First-principles data

formula, space group, system, theory, remark, result, experiment
In₂MnTiTe₄, I4̄2m, -, PET-OMat-S (machine-learned potential), -, largest normal-mode wavenumber at the simulation cell's Brillouin-zone center 273.3 1/cm, -
ordered CdS₀.₅Se₀.₅, Cm, shear strain of +3% between the [100] and [010] directions, PBE, -, CBM effective mass 0.08 m_e, -
Cu₃PAs, Pmm2, -, LDA, -, DOS near EF (about ±0.2 eV) 0.485 states/eV per atom, -
ordered GaSe₀.₅S₀.₅, P6̄m2, uniaxial strain ∥ [11̄00]: -2%, GLLB-SC, -, computed minimum vertical band gap 2.146 eV, -
ordered Sn₀.₅Ge₀.₂₅Si₀.₂₅, C2/m, ε_biax = +3% in the (100) plane, HSE06, -, computed energy gap 0.00 eV, -
CaMgF₄, Cmcm, -, PBE, -, ΔEf -3.61 eV/atom, -
MgMo₄Al, C2/m, ε_biax = +2.4% in the (001) plane, revTPSS, -, DOS near EF (about ±0.2 eV) 0.752 states/eV per atom, -
Cs₂LiVS₄, Fddd, "+2.4% strain along [010], no Poisson relaxation", MACE-MPA-0 (machine-learned potential), -, energy difference ΔE with respect to the unstrained lattice 1.341 meV per atom; uniaxial normal stress (compression negative) 0.531 GPa, -
PdBr₂, C2/c, shear strain of +2.4% between the [001] and [010] directions, PBE+D3(BJ), -, hole eff. mass (directional harmonic avg.) 1.626 m_e; energy difference ΔE with respect to the unstrained lattice 0.210 meV per atom; shear stress 0.106 GPa, -
GaP, R3̄m, -, r2SCAN+D3(BJ), -, computed minimum vertical band gap 1.611 eV, GaP (F-43m): smallest direct gap = 2.74 eV
ZrGeO₄, P4̄m2, -, r2SCAN, doubtful: it includes the strain energy of another functional's geometry, ΔEf -2.50 eV/atom, -
Pt2Mo-type VNi₂, -, "+2% strain along [100], no Poisson relaxation", PBEsol, -, DOS near EF (about ±0.2 eV) 0.899 states/eV per atom; average electron speed at the Fermi level 3.299 10⁵ m/s; energy difference ΔE with respect to the unstrained lattice 4.874 meV per atom; uniaxial normal stress (compression negative) 6.618 GPa, -